DFT results

When Ge$_{6}$TiZr$_{2}$ [No. 21] is calculated with GGA-PBEsol, the formation enthalpy is -0.57 eV atom⁻¹.
We ran SG4 on AlNaSe$_{4}$Zn$_{2}$ [No. 121] and found that its formation enthalpy is -0.73 eV atom⁻¹.
We ran r2SCAN+D3(BJ) on WTiS2Se2 [P3m1] and found that its formation enthalpy is -1.02 eV atom⁻¹.
When Au$_{7}$In$_{2}$Ni$_{2}$ [No. 71] is calculated with r²SCAN, the formation enthalpy is -0.06 eV atom⁻¹.
We ran HSE on Mo3Au [Pm-3n] (remark: doubtful: it includes the strain energy of another functional's geometry) and found that its formation enthalpy is 0.26 eV atom⁻¹.
We ran r²SCAN on NbSi [No. 38] and found that its formation enthalpy is -0.34 eV atom⁻¹.
When FeNiPd [No. 107] is calculated with GGA-PBEsol, the formation enthalpy is -0.03 eV atom⁻¹.
We ran HSE on Ge$_{4}$Se$_{5}$Sn [No. 71] (remark: doubtful: it includes the strain energy of another functional's geometry) and found that its formation enthalpy is -0.18 eV atom⁻¹.
We ran r²SCAN on PdAg6Au2In3 [P3m1] (remark: doubtful: it includes the strain energy of another functional's geometry) and found that its formation enthalpy is -0.09 eV atom⁻¹.
When HfMnSe$_{4}$ [No. 12] is calculated with GGA-PBEsol (remark: doubtful: it includes the strain energy of another functional's geometry), the formation enthalpy is -0.87 eV atom⁻¹.
We ran r²SCAN on BiCu$_{3}$Se$_{4}$ [No. 215] and found that its formation enthalpy is -0.23 eV atom⁻¹.
We ran r²SCAN on Br$_{6}$CaCu [No. 148] (remark: doubtful: it includes the strain energy of another functional's geometry) and found that its formation enthalpy is -0.92 eV atom⁻¹.
We ran PET-OMat-S (machine-learned potential) on TaZr2C2 [P63/mmc] and found that its formation enthalpy is -0.67 eV atom⁻¹.
We ran r²SCAN on As$_{6}$Ca$_{3}$CoMn$_{2}$Ru$_{3}$ [No. 22] (remark: doubtful: it includes the strain energy of another functional's geometry) and found that its formation enthalpy is -0.65 eV atom⁻¹.
When rubidium germanium chloride [No. 38] is calculated with PET-MAD-S 1.6 (machine-learned potential), the formation enthalpy is -1.48 eV atom⁻¹.
When Ti4C3As [R-3m] is calculated with RPA@r2SCAN, the formation enthalpy is -0.89 eV atom⁻¹.
When FeIr$_{4}$La$_{2}$Pb$_{3}$ [No. 115] is calculated with mBEEF (remark: doubtful: it includes the strain energy of another functional's geometry), the formation enthalpy is -0.21 eV atom⁻¹.
When C$_{6}$H$_{21}$GaN$_{3}$P [No. 9] is calculated with HSE06+D3(BJ) (remark: doubtful: the cell isn't fully relaxed), the formation enthalpy is -0.15 eV atom⁻¹.
We ran PET-OMat-S (machine-learned potential) on AgTa [No. 221] and found that its formation enthalpy is 0.61 eV atom⁻¹.
We ran GGA-PBEsol on Cu$_{2}$S$_{2}$Se$_{2}$SnZn [No. 1] and found that its formation enthalpy is -0.43 eV atom⁻¹.
We ran GGA-PBEsol on Hg$_{2}$Mg$_{3}$Se$_{5}$ [No. 119] and found that its formation enthalpy is -0.80 eV atom⁻¹.
When Ga$_{2}$La$_{3}$Zn$_{2}$ [No. 12] is calculated with GGA-PBEsol, the formation enthalpy is -0.47 eV atom⁻¹.
When zirconium monogermanide [No. 216] is calculated with GGA-PBEsol, the formation enthalpy is 0.30 eV atom⁻¹.
When O$_{5}$Sr$_{4}$Zn [No. 79] is calculated with r²SCAN, the formation enthalpy is -2.63 eV atom⁻¹.